Crystal  Method  Energy from the start [eV]
Si: silicon with 1 C, 2 N and 1 H added, and 1 Si removed, in charge state +1, structure 55acca  Ours   (PBEsol)  -0.63